Computed values

PBEsol gives Mn diffusion along the Σ5 (310)[001] symmetric tilt grain boundary in fcc Ir (remark: the same calculation in r2SCAN missed its lab check; may depend on the cell's width) a migration barrier of the Mn interstitial or interstitialcy (along [001]) of 1.24 eV.